Simulation summary

Within HSE06 hybrid DFT, Ga2AlP2As [Cm] is found to have a calculated direct band gap of 2.382 eV.
Ga2SSe2 [Imm2] was studied in HSE06 hybrid DFT, where its calculated direct band gap equals 2.482 eV.
ScY2AlN4 [I-4] was studied in M06-HF, where its calculated direct band gap equals 8.486 eV.
GaAlAsSb [P3m1] (at 2 GPa) was studied in HSE06 hybrid DFT, where its calculated direct band gap equals 0.992 eV.
Within HSE06 hybrid DFT, Hf2Pt2TlSb [I-42d] is found to have a calculated direct band gap of 1.088 eV.
Sr2AsCl [R-3m] (+1% biaxial strain in the (0001) plane) was studied in r²SCANh, where its calculated direct band gap equals 2.225 eV.
MnSiO3 [R-3] (-0.8% biaxial strain in the (0001) plane) was studied in GGA-PBEsol, where its calculated direct band gap equals 2.155 eV.
Within HSE06 hybrid DFT, Al5AsSb4 [R3m] (at 1 GPa) is found to have a calculated direct band gap of 1.110 eV.
Within r²SCAN0, Pb4GeSe2Te3 [R3m] is found to have a calculated direct band gap of 1.567 eV.
MgGeSe2 [P-3m1] was studied in HSE06 hybrid DFT, where its calculated direct band gap equals 1.373 eV.
BSb [P42/mnm] was studied in r²SCANh, where its calculated direct band gap equals 1.363 eV.
Within GGA-PBEsol, In3P2As [Imm2] is found to have a calculated direct band gap of 0.215 eV.